DFT results

## tetragonal Ir3MoZr4 (I4/mmm)
PET-OMat-S (machine-learned potential) results
bulk modulus B: 183 GPa